{"formula": "F-terminated amorphous Al2O3 (7.2 F nm⁻²)", "case": "surface Al atom (bonded to F and 4 O, and to C of the adsorbate; 1.8 Å below the adsorbate-free surface's top heavy atom) beside intact adsorbed CO, coverage 0.90 per nm²", "xc": "r²SCAN on r²SCAN+rVV10 geometries", "remark": "one small patch, and a learned potential made the glass; the surface is metastable, as it has a lower form", "Bader effective charge of aluminum in the ground state [e]": 2.52, "Bader charge on core-ionised Al, counting the hole's positive charge [e]": 2.96}
{"formula": "aluminum nitride", "case": "silicon replacing aluminum, charge +1, atom: Al with 4 N at 1.87 to 1.95 Å, 3.1 Å from the defect", "xc": "r2SCAN", "ground-state partial charge on aluminum from Bader analysis [e]": 2.40, "Bader charge difference Δq of Al (defective minus pristine crystal) [e]": 0.00}
{"formula": "bare (110) face of RuAl", "case": "surface Al atom (bonded to 6 Ru and 3 Al, and to O of the adsorbate; level with the adsorbate-free surface's top heavy atom; one of 2 alike) beside reacted SiMe3(OMe) (split into C3H9OSi (on Al and Ru) and CH3 (on Al and Ru)), coverage 1.00 per nm²", "xc": "r²SCAN on r²SCAN+rVV10 geometries", "remark": "other products may be lower", "Bader effective charge of aluminum in the ground state [e]": 1.89, "Bader charge on core-ionised Al, counting the hole's positive charge [e]": 0.69}